Computed values

* amorphous HfO2 with 6.7 OH per 100 Å² of surface, reaction O-[C3H9Si]* + Hf(OtBu)4 → O-Hf(OtBu)3* + [C3H9Si]OtBu (Hf(OtBu)4 = tetrakis(tert-butoxo)hafnium) at a full inhibitor layer of (dimethylamino)trimethylsilane (bound by SiMe3(NMe2) + H* → SiC3H9* + C2H7N; 2.5 per nm²), 10 Pa gas pressure, 1.19 nm² cell: transition-state theory on HSE06-D3(BJ)//r²SCAN+rVV10 (remark: not checked against measurements; crowded by its periodic images; one patch of a glass that a learned potential made; with estimated vibrations) log10 of the net rate per site in s⁻¹, ignoring competing reactions (150 °C) -22.8, log10 of the net rate per site in s⁻¹, ignoring competing reactions (250 °C) -20.0, log10 of the net rate per site in s⁻¹, ignoring competing reactions (350 °C) -18.1
* bare (100) face of TiN, reaction [CH3S]* + Ru(tmm)(CO)3 → [CH3S]Ru(tmm)(CO)2* + CO (Ru(tmm)(CO)3 = tricarbonyl(trimethylenemethane)ruthenium) at a full inhibitor layer of methanethiol (bound by MeSH → CH3S* + ½ H2; 6.2 per nm²), less one molecule per cell,, 10 Pa gas pressure, 1.78 nm² cell: transition-state theory on r²SCAN+rVV10 (remark: not checked against measurements; an unconfirmed saddle; with estimated vibrations) log10 of the net rate per site in s⁻¹, ignoring competing reactions (150 °C) -20.2, log10 of the net rate per site in s⁻¹, ignoring competing reactions (250 °C) -16.8, log10 of the net rate per site in s⁻¹, ignoring competing reactions (350 °C) -14.5
* amorphous SiO2 with 4.1 OH per 100 Å² of surface, reaction O-H* + APTES → O-Si(OEt)2(C3H8N)* + EtOH (APTES = (3-aminopropyl)triethoxysilane), 10 Pa gas pressure, 1.45 nm² cell: transition-state theory on HSE06-D3(BJ)//r²SCAN+rVV10 (remark: r2SCAN+rVV10 missed its lab check on sticking probabilities; a lower path may exist; one patch of a glass that a learned potential made; the slab has a lower form; with estimated vibrations) log10 of the net rate per site in s⁻¹, ignoring competing reactions (150 °C) -2.0, log10 of the net rate per site in s⁻¹, ignoring competing reactions (250 °C) -0.1, log10 of the net rate per site in s⁻¹, ignoring competing reactions (350 °C) -0.8, log10 of the net rate per site in s⁻¹, ignoring competing reactions (450 °C) -1.3
* bare Mo(110) surface, reaction Et2S → C2H5S* + C2H5* (Et2S = diethyl sulfide), 10 Pa gas pressure, 1.12 nm² cell: transition-state theory on rev-vdW-DF2//r²SCAN+rVV10 (remark: this method missed its lab check on sticking probabilities; with estimated vibrations) log10 of the net rate per site in s⁻¹, ignoring competing reactions (150 °C) 4.3, log10 of the net rate per site in s⁻¹, ignoring competing reactions (250 °C) 4.4, log10 of the net rate per site in s⁻¹, ignoring competing reactions (350 °C) 4.3, log10 of the net rate per site in s⁻¹, ignoring competing reactions (450 °C) 4.3
* bare W(110) surface, reaction MoCl5 → MoCl4* + Cl* at a full inhibitor layer of 1,2-ethanedithiol (bound by ethanedithiol → C2H4* + 2 S* + H2; 2.0 per nm²), 10 Pa gas pressure, 1.48 nm² cell: transition-state theory on rev-vdW-DF2//r²SCAN+rVV10 (remark: not checked against measurements; from a constrained structure, not a true saddle; the inhibitors move aside, over an unknown barrier; with estimated vibrations) log10 of the net rate per site in s⁻¹, ignoring competing reactions (250 °C) 4.1, log10 of the net rate per site in s⁻¹, ignoring competing reactions (400 °C) 3.7, log10 of the net rate per site in s⁻¹, ignoring competing reactions (550 °C) 0.8
* amorphous Al2O3 with 7.2 OH per nm², reaction Mo(CO)6 → Mo(CO)5* + CO at a full inhibitor layer of trichloro(propyl)silane (bound by Si(nPr)Cl3 + H* → SiC3H7Cl2* + HCl; 2.7 per nm²), less one molecule per cell,, 1.11 nm² cell, gas at 10 Pa: transition-state theory on optB88-vdW//r²SCAN+rVV10 (remark: not checked against measurements; an unconfirmed saddle; one patch of a glass that a learned potential made; the separated products may be too high; the slab has a lower form; with estimated vibrations) log10 of the net rate per site in s⁻¹, ignoring competing reactions (150 °C) -7.6, log10 of the net rate per site in s⁻¹, ignoring competing reactions (250 °C) -6.3, log10 of the net rate per site in s⁻¹, ignoring competing reactions (350 °C) -5.4
* a-Si3N4 slab terminated by NH2 (4.3 nm⁻²) and NH (4.3 nm⁻²), reaction iPrOH → OiPr* + H* (by O-H scission, opening one of the surface's Si-N bonds; iPrOH = isopropanol), 10 Pa gas pressure, 1.16 nm² cell: transition-state theory on r²SCAN+rVV10 (remark: this method missed its lab check on sticking probabilities; its edge-sharing tetrahedra may be unusually reactive; one patch of a glass that a learned potential made; the product can fall back, so it assumes a further step that takes 1 s; the slab has a lower form) log10 of the net rate per site in s⁻¹, ignoring competing reactions (150 °C) -6.3, log10 of the net rate per site in s⁻¹, ignoring competing reactions (250 °C) -5.3, log10 of the net rate per site in s⁻¹, ignoring competing reactions (350 °C) -4.9, log10 of the net rate per site in s⁻¹, ignoring competing reactions (450 °C) -5.7
* bare Ru(0001) surface, reaction [C4H7O]* + Hf(NEtMe)4 → NEtMe* + [C4H7O]Hf(NEtMe)3* (Hf(NEtMe)4 = tetrakis(ethylmethylamido)hafnium) at a full inhibitor layer of butanal (bound by butanal → C4H7O* + ½ H2; 3.8 per nm²), less one molecule per cell,, 10 Pa gas pressure, 1.57 nm² cell: transition-state theory on rev-vdW-DF2//r²SCAN+rVV10 (remark: not checked against measurements; the product can fall back, so it assumes a further step that takes 1 s; with estimated vibrations) log10 of the net rate per site in s⁻¹, ignoring competing reactions (150 °C) -9.1, log10 of the net rate per site in s⁻¹, ignoring competing reactions (250 °C) -8.9, log10 of the net rate per site in s⁻¹, ignoring competing reactions (350 °C) -10.4